Computed values

With anisotropic Eliashberg theory in r²SCAN, we obtain for La$_2$PtGe (space group Amm2) a T$_c$ (anisotropic Eliashberg, r2SCAN) of 0.0 K.
Calculations on ZrTa$_2$C$_3$ (space group Immm) with anisotropic Eliashberg theory in r²SCAN yield a T$_c$ (anisotropic Eliashberg, r2SCAN) of 6.6 K.
With anisotropic Eliashberg theory in r²SCAN, we obtain for BaNb$_7$O$_9$ (space group P4/mmm) a T$_c$ (anisotropic Eliashberg, r2SCAN) of 0.1 K.
Calculations on Cs$_2$K (space group I4/mmm) with anisotropic Eliashberg theory in r²SCAN yield a T$_c$ (anisotropic Eliashberg, r2SCAN) of 0.0 K.
Calculations on Ti$_4$BN$_2$ (space group Cmcm) with anisotropic Eliashberg theory in r²SCAN yield a T$_c$ (anisotropic Eliashberg, r2SCAN) of 0.0 K.
With anisotropic Eliashberg theory in r²SCAN, we obtain for Hf5C4O (space group C2/m) a T$_c$ (anisotropic Eliashberg, r2SCAN) of 1.3 K.
With anisotropic Eliashberg theory in r²SCAN, we obtain for NdNiRuGe$_2$ (space group P4/nmm) a T$_c$ (anisotropic Eliashberg, r2SCAN) of 0.9 K.
Calculations on SmThN$_2$ (space group R$\bar{3}$m) with anisotropic Eliashberg theory in r²SCAN yield a T$_c$ (anisotropic Eliashberg, r2SCAN) of 1.0 K.
Calculations on AuCu3-type ScIn$_3$ with anisotropic Eliashberg theory in r²SCAN yield a T$_c$ (anisotropic Eliashberg, r2SCAN) of 1.2 K.
With anisotropic Eliashberg theory in r²SCAN, we obtain for Ni$_3$Sn$_7$ (space group Im$\bar{3}$m) a T$_c$ (anisotropic Eliashberg, r2SCAN) of 3.9 K.
With anisotropic Eliashberg theory in r²SCAN, we obtain for HfCu$_4$Cd (space group F$\bar{4}$3m) a T$_c$ (anisotropic Eliashberg, r2SCAN) of 0.0 K.
Calculations on ErNiRu (space group Imma) with anisotropic Eliashberg theory in r²SCAN yield a T$_c$ (anisotropic Eliashberg, r2SCAN) of 0.7 K.
With anisotropic Eliashberg theory in r²SCAN, we obtain for Zr$_8$C$_3$N$_4$ (space group C2/m) a T$_c$ (anisotropic Eliashberg, r2SCAN) of 0.0 K.
With anisotropic Eliashberg theory in r²SCAN, we obtain for YAuZn$_{11}$ (space group C2/m) a T$_c$ (anisotropic Eliashberg, r2SCAN) of 0.4 K.
With anisotropic Eliashberg theory in r²SCAN, we obtain for Hf$_4$ZnN$_2$ (space group Cmcm) a T$_c$ (anisotropic Eliashberg, r2SCAN) of 0.0 K.